{"compound": "chalcopyrite magnesium germanium arsenide", "system": "carriers: electrons", "method": "a model fitted to full electron-phonon transport (PBEsol, on bands fitted to HSE06's)", "best power factor with electrons, as a mean over directions, by a model fitted to full matrix elements [μW/(cm K²)]": 17}